B3LYP-D4/C-PCM with no outer waters predicts that [Pb(C6H6O7)(H2O)5] (solvent: water) (distorted pentagonal pyramidal, singlet, ligand bound by 1 carboxyl O, protonated at alcohol O and carboxyl O; ligand, in any protonation state: citrate) has a d(O–H) of the most positively charged hydrogen of 0.970 Å, a vibrational ZPE of 656.5 kJ/mol and a CN(Pb) of 6.

r²SCAN on HSE06 geometries gives the N_O–Ga_Al complex in alpha-aluminum(III) oxide (R-3c, rhombohedral) (charge 0, spin 1/2, about C1 symmetry, nucleus: Al with 5 O at 1.84 to 2.02 Å and 1 N at 2.01 Å, 2.01 Å from the atom with the most spin) (remark: the isotropic part lacks core polarization) an a_iso(²⁷Al) of 3.72 MHz and a ²⁷Al anisotropic hyperfine constant b (A∥ = a + 2b) of 3.66 MHz.